clean Pt(111), one impact of a neutral 4 eV Xe atom, incident at 45° from the normal, on a line that passes 1.17 Å from Pt at the top and 1.94 Å from Pt at the top, slab at 0 K | r²SCAN molecular dynamics (remark: one trajectory, not a mean) | final E$_{k}$(remaining atoms) at t = 443 fs: 0.56 eV | potential energy change at the end of the simulation (443 fs): 0.73 eV | energy dissipated by the damping representing the surrounding solid by the end of the 443 fs run: 0.42 eV